Calculated properties

LaPtSi [I41md] (-0.5% biaxial strain in the (001) plane) was studied in HSE06, where its calculated band gap equals 0.00 eV. Experiment gives unstrained LaPtSi (tI12, I41md) a band gap of 0 eV (a metal, no gap).

Within DD-PBE0, MoLi$_{3}$O$_{3}$F$_{3}$ [R3] (+2% biaxial strain in the (0001) plane) is found to have a calculated band gap of 7.37 eV.

hexagonal Gd$_{2}$O$_{3}$ (+3.38% shear strain between [1-100] and [0001]) was studied in DD-r2SCANH (remark: doubtful: the k-points may have missed a band edge, or a crossing of bands), where its calculated band gap equals 6.03 eV. When unstrained Gd2O3 (Ia-3) is measured, the band gap is 5.2 eV.

Within PBEsol, MoTaCN [P-3m1] is found to have a calculated band gap of 0.00 eV.

KRb3AuICl2 [Pm] was studied in r2SCAN, where its calculated band gap equals 3.57 eV.

Within HISS, IrPd$_{7}$ [Fm-3m] is found to have a calculated band gap of 0.00 eV.

Ba2Sr2SbBr5 [Immm] was studied in HSE06, where its calculated band gap equals 2.14 eV.

LiTlSSe [I212121] was studied in LDA, where its calculated band gap equals 0.91 eV.